| crystal | symmetry | system | theory | remark | result |
|---|---|---|---|---|---|
| the reaction Si3H8* → SiH3SiH2* + SiH3* on Si-terminated NiSi2(111) precovered with 8.7 Cl per nm² | - | 1.15 nm² cell | optB88-vdW//rev-vdW-DF2 | the same calculation in rev-vdW-DF2 missed its lab check on clean surfaces' barriers; the surface itself rearranges; no saddle, and the path may rise further | maximum energy along the proposed reaction path, relative to the adsorbed reactant 2.77 eV; highest energy on the proposed pathway, relative to the vapour-phase reactant 2.25 eV |
| isolated slab with 3 metal-atom layers built from bulk ferroelectric Pca21 Hf0.5Zr0.5O2 in the (100) orientation | - | spontaneous polarization along c, Hf/Zr/Hf/Zr plane sequence, bare slab | r2SCAN+rVV10 | this method missed its lab check; it may have no barrier to the lower form; only metastable | interlayer relaxation between cation layers 1 and 2 relative to the bulk (numbered from the positive polar surface) 2.0 %; interlayer relaxation between cation layers 2 and 3 relative to the bulk (numbered from the positive polar surface) -0.7 % |
| TiCl3(Me-amd) + e⁻ → TiCl3 + Me-amd⁻ (gas-phase DEA) | - | Me-amd: N,N'-dimethylacetamidinato | ωB97M-V//ωB97X-D3(BJ) | not checked against measurements | thermodynamic threshold (T = 0 K) 1.67 eV |
| zinc-blende AsGa | #216 | Te at the As position, net charge +1 e | DFT (r2SCAN) | - | 4-atom average of the Ga net atomic charge (Bader) at 2.7 Å from the defect center 0.65 e; 2-atom average of the As net atomic charge (Bader) at 4.0 Å from the defect center -0.66 e; 9-atom average of the As net atomic charge (Bader) at 4.1 Å from the defect center -0.66 e |
| α-cristobalite SiO2(101) with 4.9 single silanols per nm² | - | adsorbed product of the step O-HfCl3* + H → O-HfCl2* + HCl (earlier: HfCl4 binds at O-H and loses Cl as HCl), coverage 0.61 per nm² | r2SCAN on r2SCAN+rVV10 geometries | the product may have lower forms | ΔVL on adsorption with respect to the adsorbate-free substrate 0.41 eV |
| amorphous Ga-Zn oxide (Ga:Zn = 5:1) | - | O atom (bonded to 2 Ga and 1 Zn; 2.55 Å from the defect) at an O vacancy (charge 0; the missing O was bonded to 2 Ga and 1 Zn; nearest metals Ga at 1.2 Å, Ga at 1.6 Å, Zn at 2.5 Å, Ga at 3.1 Å and Ga at 3.3 Å) | DFT (r2SCAN) | not checked against measurements; a learned potential made the glass; with the core hole its sign may differ | O 1s binding energy shift in the initial-state approximation, relative to the O mean in the pristine film -0.10 eV; O 1s binding energy shift without final-state effects, relative to the same atom in the absence of the defect 0.14 eV |
| S-doped InAlP2 (P4̅m2), 6.25% S_P, 1.4×10²¹ cm⁻³ | - | chemically ordered alloy, periodic neutral impurities, r2SCAN lattice of the undoped host, spin-orbit coupling neglected | HSE06 on r2SCAN geometries | not checked against measurements | no. of mobile electrons per dopant atom 1; computed E_C − E_V of the undoped host 2.266 eV |
| Al2O3/In0.5Ga0.5As(001) stack (cation-terminated substrate) | - | O atom (bonded to 1 Si at 1.64 Å and 1 Al at 1.91 Å with an angle of 123°; bonded to the added Si; 0.4 Å into the amorphous Al2O3 from the interface) at a Ga dangling bond (backed by two As and one O) with Si in place of the Ga (charge +1; spin moment 1 μB; 0.5 Å into the In0.5Ga0.5As from the interface) in a stack | r2SCAN ΔSCF on HSE06 geometries | atoms' shifts narrowly missed their lab check; one small model of the interface; the alloy is an ordered stand-in; the mean of any spin-split line; the defect has rebonded away from its first site | O 1s BE shift (reference: mean peak position inside the amorphous Al2O3, defect absent) 0.21 eV |
| Si0.5Ge0.5(100)-(2×1), with one H on each dimer atom | - | etch step (*Ge)2(*SiH)Ge• + C2F6(g) → (*Ge)2(*SiH)GeF + CF3(CF2)(g) (the dangling bond taking F from C2F6), 1.22 nm² cell | transition-state theory on HSE06-D3(BJ)//r2SCAN+rVV10 | this method missed its lab check on barriers; one random arrangement of the alloy; semilocal DFT tends to lower or remove radicals' barriers | log10(r/s⁻¹) for barrier crossing per vacant site from the gas at 1 Torr and 25 °C -20.4; log10(r/s⁻¹) for barrier crossing per vacant site from the gas at 1 Torr and 250 °C -10.5; log10(r/s⁻¹) for barrier crossing per vacant site from the gas at 1 Torr and 600 °C -5.0; log10 of the elementary-step rate constant in s⁻¹ from the adsorbed state at T = 25 °C -12.0; log10 of the elementary-step rate constant in s⁻¹ from the adsorbed state at T = 250 °C -1.2 |
| Cl* on F-precovered, Si-terminated tetragonal MoSi2(112) (14.5 F/nm²) | - | slab area 1.24 × 10⁻¹⁴ cm² per cell | rev-vdW-DF2 | the surface itself rearranges; the layer rearranges into a higher form than its reference, and a lower one may exist; the layer has a lower arrangement that the search missed; may include a further rebuilding of the surface | minimum adsorbate–surface Cl–Si distance 2.05 Å |
| O vacancy in the near-interface region of SiO2 on polar-face 4H-SiC | - | 2.6 Å into a-SiO2 from interface 1, SiO2/4H-SiC(0001) (Si face) | DFT (r2SCAN) | one site in one model; one charge is only metastable; the carrier is trapped on other atoms nearby; the same calculation in HSE06 missed its lab check | +1/0 trap level above the valence band edge of 4H-SiC -0.12 eV |
| amorphous InGaZnO4 with a surface OH density of 6.9 nm⁻² | - | band of the Si-H stretch of SiH2 bonded to N and O (the lower in wavenumber of 2 such; one mode per cell) at the reacting site before the step O-SiH2(NEt2)* + H2O → O-SiH2(OH)* + HNEt2 (earlier: SiH2(NEt2)2 binds at O-H and loses NEt2 as HNEt2), computational cell 1.2 nm² in area | rev-vdW-DF2 | such values missed their lab check in r2SCAN+rVV10; one small patch, and a learned potential made the glass | harmonic frequency 2067 cm⁻¹ |